Simulation summary

[rev-vdW-DF2] reaction Ir(acac)3(g) + 69/2 H2O2(g) → Ir(s) + 15 CO2(g) + 45 H2O(g), acac: acetylacetonate (remark: this method missed its lab check, putting depositions too far uphill): electronic contribution to the reaction energy = -106.23 eV, reaction free energy at 200 °C with each gas at 1 bar = -123.19 eV, reaction free energy at 300 °C with each gas at 1 bar = -126.52 eV, reaction free energy at 400 °C with each gas at 1 bar = -129.77 eV
[optB88-vdW//rev-vdW-DF2] reaction RuF5(g) + 5/2 chd(g) → Ru(s) + 5/2 C6H6(g) + 5 HF(g), chd: 1,3-cyclohexadiene (remark: this method missed its lab check, putting depositions too far uphill): electronic contribution to the reaction energy = -4.58 eV, reaction free energy at 200 °C with each gas at 1 bar = -7.08 eV, reaction free energy at 300 °C with each gas at 1 bar = -7.57 eV, reaction free energy at 400 °C with each gas at 1 bar = -8.06 eV
[rev-vdW-DF2] reaction Mo(CH2CHCHCH2)3(g) + 3 chd(g) → Mo(s) + 3 cyclo[CH2CH2CH2CH2CHCH](g) + 3 CH2CHCCH(g), chd: 1,3-cyclohexadiene (remark: this method missed its lab check, putting depositions too far uphill): electronic contribution to the reaction energy = 2.82 eV, reaction free energy at 200 °C with each gas at 1 bar = 0.62 eV, reaction free energy at 300 °C with each gas at 1 bar = 0.19 eV, reaction free energy at 400 °C with each gas at 1 bar = -0.24 eV
[r²SCAN+rVV10//rev-vdW-DF2] reaction 1/2 [RhCl(CO)2]2(g) + 1/2 chd(g) → Rh(s) + 1/2 C6H6(g) + 2 CO(g) + HCl(g), chd: 1,3-cyclohexadiene (remark: this method missed its lab check, putting depositions too far uphill): electronic contribution to the reaction energy = 1.68 eV, reaction free energy at 200 °C with each gas at 1 bar = -0.15 eV, reaction free energy at 300 °C with each gas at 1 bar = -0.49 eV, reaction free energy at 400 °C with each gas at 1 bar = -0.82 eV